Calculated properties

Ra2PbTeO6 (Fm-3m), (110) surface, 6.2 Å film / DFT (PBEsol) / surface energy σ 0.52 J m-2
Hg2MgS3 (#36) / N12 (remark: doubtful) / direction-averaged optical dielectric constant 6.534 / long-wavelength refractive index n_∞ averaged over polarisation directions 2.556
MoS2TaTe2 (#6) / r2SCAN+rVV10 / computed bandgap energy 0.00 eV
AlIrLiNb(110) slab (#216), 10.8-Å-thick slab / r2SCAN+SOC / surface energy σ 2.33 J m-2
Au6Mg2Pd(010) slab (#12), 5.9-Å-thick slab / vdW-DF3-opt1 / density of electronic states g(E) within roughly 0.2 eV on either side of the Fermi level 0.412 states/eV per atom
N5Ti3Zr2(010) slab (#71), 8.8-Å-thick slab / SG4 (remark: doubtful: it includes the strain energy of another functional's geometry) / surface energy σ 1.55 J m-2
Ag4Cu(110) slab (#47), 9.1-Å-thick slab / HSE06 hybrid DFT (remark: doubtful) / density of electronic states g(E) within roughly 0.2 eV on either side of the Fermi level 0.283 states/eV per atom
L12 AgPt3 (#221), Re dopant on a Pt site, 1 out of 24 / r2SCAN+D3(BJ)-ATM / density of electronic states g(E) within roughly 0.4 eV on either side of the Fermi level 0.783 states/eV per atom
Rh5Sn3 (#65), In dopant on a Sn site (8-fold site), 1 out of 12 / r2SCAN meta-GGA / a 7.337 Å / b lattice parameter 8.400 Å / c 4.141 Å / average distance from the dopant site to its 8 nearest neighbors 2.728 Å / volume change per atom -0.120 %
Co8C3N (C2/m) / OFR2 (remark: doubtful: it includes the strain energy of another functional's geometry) / E_mix (ref. Co2N and Co2C, both Pnnm) -5.695 meV/atom
Ba4ClSbTe2(100) slab (#139), 6.9-Å-thick slab / DFT (PBEsol) / IP 3.31 eV
Ag3Y4Zn(110) slab (#123), 5.0-Å-thick slab / HISS (remark: doubtful: it includes the strain energy of another functional's geometry) / surface energy σ 1.12 J m-2
C4Mo3W (#31) / r2SCAN+SOC / density of electronic states g(E) within roughly 0.4 eV on either side of the Fermi level 0.198 states/eV per atom
Sc4S5Se (C2/m), (010) surface, 7.4 Å film / HSE06 hybrid DFT / computed min. direct gap 2.460 eV
Co2Ge2Ru4Si (#38) / r2SCAN meta-GGA / E_f -0.12 eV atom⁻¹
O5Sc2Zn2(10-10) slab (#164), 8.3-Å-thick slab / HSE06 hybrid DFT / EA 3.39 eV
Ag3KTe2(110) slab (#12), 8.6-Å-thick slab / HSE06 hybrid DFT / IP 4.46 eV
P3S4Sc8 (#12), neutral Sc vacancy (next to 1 P and 4 S), supercell of 30 atoms / r2SCAN meta-GGA / density of electronic states g(E) within roughly 0.4 eV on either side of the Fermi level 0.385 states/eV per atom
Al3Ca3Ge2Zn (#157), Cu dopant on a Ge site, 1 out of 6 / r2SCAN meta-GGA / a 7.044 Å / c 4.335 Å / average distance from the dopant site to its 9 nearest neighbors 2.903 Å / volume change per atom -0.486 %
ClSTl3 (#12), Ca dopant on a Tl site (next to 3 S), 1 out of 18 / DFT-LDA (remark: doubtful: it includes the strain energy of another functional's geometry) / ΔE_sub -2.27 eV
Ni2P3Ti4 (#38), neutral Ti vacancy (site 3 of 3), supercell of 36 atoms / DFT (PBEsol) / density of electronic states g(E) within roughly 0.4 eV on either side of the Fermi level 0.629 states/eV per atom
La4Mg3Zn (#123), neutral Zn vacancy, pure-element reservoirs, 32-atom supercell / HSE06 hybrid DFT (remark: doubtful: it includes the strain energy of another functional's geometry) / formation energy E_f 1.40 eV
MoNi9Ga2 (P4/mmm), neutral Mo-on-Ga antisite, 48-atom cell, from the pure elements / PET-OMat-S (machine-learned potential) / formation energy E_f 1.17 eV
Cl12Sc7 (#148) / r2SCAN meta-GGA / a 12.91 Å / c 8.798 Å
AsHf2(10-10) slab (#189), 6.2-Å-thick slab / DFT-LDA / density of electronic states g(E) within roughly 0.2 eV on either side of the Fermi level 0.907 states/eV per atom
Sb3Te2 (R-3m), Se substituting for Te, 1 in 26 / PET-OMAD-S (machine-learned potential) (remark: doubtful: it relaxed to a cell whose proportions differ from the given one's by over 8%) / ΔE_sub -0.15 eV
O5PVZn (#15), neutral antisite P on the vanadium sublattice, pure-element reservoirs, 32-atom supercell / r2SCAN meta-GGA (remark: doubtful: the cell's symmetry or starting geometry may have kept it from a lower structure) / formation energy E_f 6.20 eV
Cr2Si2Yb (#139) / DFT-LDA (remark: doubtful: it includes the strain energy of another functional's geometry) / E_f -0.33 eV atom⁻¹
Mo2STe7V2 (#156), Ta dopant on a vanadium site (6-fold site), 1 out of 6 / BEEF-vdW (remark: doubtful: it includes the strain energy of another functional's geometry) / ΔE_sub 0.08 eV
Cs2PtSSe (Imm2) / HSE06 hybrid DFT / a 3.762 Å / b lattice parameter 10.63 Å / c 7.742 Å
CrLaS3(001) slab (#62), 13.0-Å-thick slab / r2SCAN meta-GGA / net magnetization 0.60 μB/atom
CuGaW2O8 (C2/c), Zn substituting for Ga, 1 in 4 / r2SCAN meta-GGA / a 9.240 Å / b lattice parameter 11.41 Å / c 4.907 Å / average distance from the dopant site to its 6 nearest neighbors 2.073 Å / volume change per atom 0.521 %